DFT (PBEsol) gives LiRh₂Si₂ [No. 127] (face: (2 1 1), rich: Si) a (211) surface energy γ for the lowest-energy termination at the silicon-rich limit of 1.30 J/m2.
r2SCANh predicts that Sn₂₄Ge₇O₃₇(SeO₃) [No. 1] has a magnetization M of 0.0 μ_B/atom.
DFT-LDA predicts that a (010) slab of Ca₂InPN₄ [No. 31] has a surface energy σ of 1.1 J/m2.
r2SCAN meta-GGA gives BiSc31O32(O2)16 [Cm] a cell volume per atom of 11 Å³ per atom.